Compound & Space group & Functional & e–h directional contrast at the r²SCAN level \\
\hline
CuSi2P3 & Cmc2_1 & derived from a calculation of effective masses (r2SCAN on HSE06+D3's structure, without spin-orbit coupling) & 2.6 \\